When hexagonal SiO2 [P6_222, #180] (-3% biaxial strain in the (0001) plane, other dimensions held) is calculated with PBEsol, the mean biaxial stress (tension positive) is -8.774 GPa.